rev-vdW-DF2//r2SCAN+rVV10 run on (2×1) dimer reconstruction of silicon (100) bearing one chemisorbed hydrogen atom on each dimer atom, reaction Si-H* + SiH4 → Si-SiH3* + H2 (ligand exchange on a hydrogen-ended surface), 1.18 nm² cell (remark: not checked against measurements) finished: adsorption energy before reaction (negative if bound) = -0.22 eV, reaction energy (from the separated reactants to the separated products) = -0.24 eV, reaction energy (from the separated reactants to the adsorbed products, before desorption) = -0.27 eV, desorption energy of the gaseous product = 0.03 eV